{"formula": "In4AsP3", "sg": "P-43m", "case": "C interstitial (C(i)), chemically ordered alloy", "xc": "DD-RSH-CAM", "r_min(C–P), charge state q = +2 [Å]": 1.59, "r_min(C–P), charge state q = +1 [Å]": 1.64, "r_min(C–P), charge state q = 0 [Å]": 1.69}
{"formula": "zinc-blende gallium phosphide", "case": "C substituting for Ga (C(Ga))", "xc": "r2SCAN meta-GGA", "r_min(C–P), charge state q = +1 [Å]": 2.00, "off-center displacement of C (charge state +1) [Å]": 0.02, "r_min(C–P), charge state q = 0 [Å]": 1.87, "off-center displacement of C (charge state 0) [Å]": 0.43, "r_min(C–P), charge state q = -1 [Å]": 1.82, "off-center displacement of C (charge state -1) [Å]": 0.87}